At the harmonic transition-state theory on rev-vdW-DF2 level, the formation of TiCpCl2* and Al(CH3)2Cl2* from TiCpCl3* and Al(CH3)2Cl* on the Al-terminated γ-TiAl(110) slab (remark: this method missed its lab check on barriers; the program warned about an electronic state; a lower minimum lies just before the saddle; only an estimate, as no saddle converged; further bonds break past the saddle) shows a log₁₀(k1/s⁻¹), forward step, per site with θ = 1 for each adsorbed reactant, T = 200 °C of 9.7, a log₁₀(k1/s⁻¹), forward step, per site with θ = 1 for each adsorbed reactant, T = 300 °C of 9.9 and a log₁₀(k1/s⁻¹), forward step, per site with θ = 1 for each adsorbed reactant, T = 400 °C of 10.1.
According to ωB97M-V/SMD//B3LYP-D4 with no outer waters, the aqueous conversion of [Ru(C2O4)(H2O)4]⁺ (octahedral, doublet, ligand bound by 2 carboxyl O) to [Ru(C2HO4)(OH)(H2O)4]⁺ (octahedral, doublet, ligand bound by 1 carboxyl O, protonated at carboxyl O) (balanced by liquid water; ligand, in any protonation state: oxalate) (remark: not checked against measurements) has a ΔG° at 25 °C of 28.1 kJ/mol.
According to harmonic transition-state theory on r2SCAN+rVV10//rev-vdW-DF2, the reaction Co(cyclo[CCHCHCHCH])* → Co* + cyclo[CCHCHCHCH]* on Al/Co-terminated CoAl(110) (remark: the same calculation in rev-vdW-DF2 missed its lab check on barriers; the energy of spin polarization is rev-vdW-DF2's; the saddle has no imaginary mode on a rigid slab; may be too high, as its change with spin is borrowed; the slab's lower magnetic state isn't used) has a lg(k_fwd/s⁻¹) at 200 °C of 1.8, a lg(k_fwd/s⁻¹) at 300 °C of 3.8 and a lg(k_fwd/s⁻¹) at 400 °C of 5.2.
According to HSE06 on r2SCAN geometries, an O vacancy holding one H (charge 0; as H on metal; the missing O was bonded to 2 Ga and 1 Zn; nearest metals Ga at 1.7 Å, Ga at 1.8 Å, Zn at 3.1 Å, Zn at 3.4 Å and In at 3.8 Å) in low-density a-InGaZnO4 (ρ = 5.24 g/cm³) (remark: not checked against measurements; a learned potential made the glass; this form is never the stable one in HSE06) has a standard deviation of the complete electron paramagnetic resonance line shape from hyperfine coupling to indium, gallium and hydrogen nuclei of 125.7 mT, an overall ESR hyperfine broadening from In, Ga and H nuclei (standard deviation σ, single dominant nucleus excluded) of 77.4 mT and a spin PR (fraction of the ~170-atom supercell) of 0.035.
According to rev-vdW-DF2, Nb(N(CH3)2)* on Si-terminated NbSi2(10-12) has a closest Nb(ads)–Si(surf) contact of 2.58 Å, a minimum Nb-Nb bond length between adsorbate and surface of 3.22 Å, a Nb-N bond length of the adsorbed species of 1.98 Å, a max. C-N bond length (adsorbate) of 1.46 Å and a Nb-C bond length of the adsorbed species of 2.73 Å.
According to HSE06-D3(BJ)//r2SCAN+rVV10, the reaction N-H* + Ru(EtCp)2 → N-Ru(EtCp)* + EtCpH (Ru(EtCp)2 = bis(ethylcyclopentadienyl)ruthenium) at a full inhibitor layer of acetic acid (bound by AcOH + NH2* → C2H3O2* + NH3; 4.3 per nm²), less one molecule per cell, on a-Si3N4 slab terminated by NH2 (4.3 nm⁻²) and NH (4.3 nm⁻²) (1.16 nm² cell) (remark: not checked against measurements; a spectator ligand has slipped on or left its metal; an unconfirmed saddle; its edge-sharing tetrahedra may be unusually reactive; one patch of a glass that a learned potential made; the slab has a lower form) has an ETS − E(separated reactants) of 2.49 eV, a surface reaction barrier starting from the adsorbed state of 3.47 eV and a ΔETS = ETS(with inhibitor) − ETS(without inhibitor), best site on each surface of 0.82 eV.
According to PBE0-D3(BJ)//ωB97X-D3(BJ), the gas-phase dissociative ionization e⁻ + InCl3(NHMe2) → InCl2(NHMe2) + Cl⁺ + 2 e⁻ (remark: not checked against measurements) has a 0 K thermochemical threshold energy of 16.97 eV.
At the transition-state theory on RPBE//r2SCAN+rVV10 level, the reaction GeCl2(g) → GeCl2* (addition to dangling bonds; the Ge atom bridges the two sites) at the two atoms of one dimer (bare Si and bare Si) on otherwise H-passivated Si(001)-2×1 surface (2.36 nm² cell) (remark: r2SCAN+rVV10 missed its lab check on barriers; a barrierless path may exist; a lower path may exist) shows a decadic logarithm of the rate per available site in 1/s, from the gas phase over the barrier, at 1 Torr and 1000 °C of 1.9, a log10 of the rate coefficient in s⁻¹ for crossing the barrier out of the adsorbed state at 400 °C of 3.5, a log10 of the rate coefficient in s⁻¹ for crossing the barrier out of the adsorbed state at 600 °C of 5.7, a log10 of the rate coefficient in s⁻¹ for crossing the barrier out of the adsorbed state at 800 °C of 7.0 and a log10 of the rate coefficient in s⁻¹ for crossing the barrier out of the adsorbed state at 1000 °C of 7.9.
At the LAK + Landauer transport level, Ti substituting for Al at the (112)[1-10] symmetric tilt grain boundary in θ-CuAl2 (1.21 solute atoms per nm²) (remark: the same calculation in r2SCAN missed its lab check on pure metals' clean boundaries; may include another fault beside the boundary; a lower structure may exist; may not be converged) shows an added area-specific resistance vs. the undoped boundary of 0.237 fΩ m², a resistance–area product (RA) of 0.849 fΩ m², an average electron reflection coefficient of 45.3 % and a Landauer–Büttiker conductance per unit area of 0.5332 ×10¹⁵ S/m².
According to r2SCAN+rVV10, Si in place of Ga at the 180° domain wall on (10-10) in wurtzite GaN (the zigzag inversion boundary IDB*, charge +1, one defect per 99 Å² of wall, wall moving held flat) (remark: not checked against measurements; uncorrected for its images' field, which can attract the wall) has a domain-wall step barrier through the defect, easier direction of 3.813 eV, an Eb (wall step through the defect, harder direction) of 3.979 eV, a maximum cumulative energy rise as the domain wall passes the defect, easier direction of 3.813 eV and a ΔE_barrier for the DW to pass the defect, overall, harder direction of 3.979 eV.
At the RPBE-D3//r2SCAN+rVV10 level, ScCp3 adsorbed on α-cristobalite SiO2(101) with 4.9 single silanols per nm² (coverage 0.61 per nm², intact) (remark: the same calculation in r2SCAN+rVV10 missed its lab check; partly dissociated, with a bond stretched by over 18%) shows an adsorption energy, negative when adsorption is favourable of -1.10 eV.
According to PBEsol on r2SCAN+rVV10 geometries, Y/F co-doped SrTiO3 perovskite (1 Y replacing Ti and 1 F replacing O per 8 f.u.) (lowest arrangement found, stress-free, space group P1, pseudocubic axes a ≤ b ≤ c) (remark: not checked against measurements) has a ⟨Z*aa⟩ of Sr of 2.52 e, a mean Born charge of strontium in the b direction of 2.52 e, an average Born effective charge of Sr along the c axis of 2.57 e, a ⟨Z*aa⟩ of Ti of 6.30 e, a mean Born charge of titanium in the b direction of 6.18 e and an average Born effective charge of Ti along the c axis of 5.81 e.
According to transition-state theory on r2SCAN+rVV10, the reaction Ru(tmm)(CO)3 → Ru(tmm)(CO)2* + CO* (Ru(tmm)(CO)3 = tricarbonyl(trimethylenemethane)ruthenium) at a full inhibitor layer of butanal (bound by butanal → C4H7O* + ½ H2; 5.6 per nm²) on pristine TiN(100) (1.78 nm² cell, gas at 10 Pa) (remark: not checked against measurements; a higher saddle may lie on the way; from a constrained structure, not a true saddle; its electronic state is in doubt; the inhibitors move aside, over an unknown barrier; with estimated vibrations) has an Arrhenius activation energy at 250 °C, relative to the adsorbed state of 2.51 eV, a log10 A (s⁻¹), reaction from the adsorbed state, 250 °C of 11.3, a log10(k/s⁻¹) from the adsorbed state at 250 °C of -12.8 and a log10 of the site-normalised forward rate (s⁻¹) at 250 °C, reverse step neglected of -22.4.
At the DD-PBE0 on HSE06 geometries level, the Cl_C defect in 4H-SiC (P6_3mc, #186) (4H polytype, charge 0, spin 1/2, on the hexagonal site of C, about Cs symmetry) shows a summed spin population Σρ(C) of 0.31 electrons, a summed spin population Σρ(Cl) of 0.02 electrons and a summed spin population Σρ(Si) of 0.67 electrons.
According to rev-vdW-DF2, CO on Co/Si-terminated CoSi(100) with 9.4 preadsorbed SiCl per nm² (1.17 nm² cell) (remark: this method missed its lab check on clean surfaces; the layer rearranges into a higher form than its reference, and a lower one may exist) has a surface binding energy of the adsorbate, Eb (negative if bound) of -0.43 eV and a ΔE_ads relative to the clean surface (positive = weaker adsorption) of 1.66 eV.
According to B2GP-PLYP-D3(BJ)//ωB97X-D3(BJ), the gas-phase dissociative ionization e⁻ + Mg(NEtMe)(OH) → Mg(OH)⁺ + NEtMe + 2 e⁻ (remark: not checked against measurements) has a 0 K thermochemical threshold energy of 10.36 eV.